DFT results

HSE06 gives a slab cut parallel to the (010) plane of BaSi2 (t ≈ 8 Å, outermost Ba atoms replaced with Ca) a calculated VBM–CBM gap of 0.00 eV.